crystal	symmetry	functional	rate of change of the band gap with pressure [meV/GPa]	theoretical ∂Eg/∂(ln V) [eV]	theoretical logarithmic volume derivative of the minimum direct bandgap [eV]	B [GPa]
Mg4Se3S	Pm-3m, #221	DFT (r2SCAN)	26.8	-1.85	-1.85	69.0